First-principles data

- Lu2TaNbO8 in C2: HSE06 average nearest-neighbor distance around Ta (CN = 4) 1.900 Å, average nearest-neighbor distance around Nb (CN = 4) 1.882 Å
- In6TaVO8 in Pmm2: r²SCAN average nearest-neighbor distance around Ta (CN = 4) 1.863 Å